We ran r2SCAN+rVV10 on TlPb2O2I [P2_1/m, monoclinic] and found that its magnetization M is 0.00 μ_B/atom.

We ran DFT (r2SCAN) on Ba2HfOS3 [C2/m, monoclinic] and found that its magnetization M is 0.00 μ_B/atom.

When Fe2Ru3IrSn2 [Pn-3m] is calculated with DFT (r2SCAN), the magnetization M is 1.14 μ_B/atom.

When HoMnPS [P-1] is calculated with r2SCAN+rVV10 (remark: 4f moments left out), the magnetization M is 0.00 μ_B/atom.

When Cu3TaO4 [I-42m, tetragonal] is calculated with DFT (r2SCAN), the magnetization M is 0.00 μ_B/atom.

When GaSi2Sb [R-3m, rhombohedral] is calculated with r2SCAN+rVV10, the magnetization M is 0.00 μ_B/atom.

We ran DFT (r2SCAN) on Zr3Si2 [P4/mbm, tetragonal] and found that its magnetization M is 0.00 μ_B/atom.

We ran r2SCAN+rVV10 on CoRuWTe6 [C2/m, monoclinic] and found that its magnetization M is 0.00 μ_B/atom.

We ran DFT (r2SCAN) on FeInO3 [R32, rhombohedral] and found that its magnetization M is 0.00 μ_B/atom.

When Zn3WO6 [C2/c, monoclinic] is calculated with DFT (r2SCAN), the magnetization M is 0.00 μ_B/atom.

When Mg3ScAlN4 [P21/c] is calculated with DFT (r2SCAN), the magnetization M is 0.00 μ_B/atom.

We ran DFT (r2SCAN) on Mn6CoIr [I4/mmm, tetragonal] and found that its magnetization M is 1.00 μ_B/atom.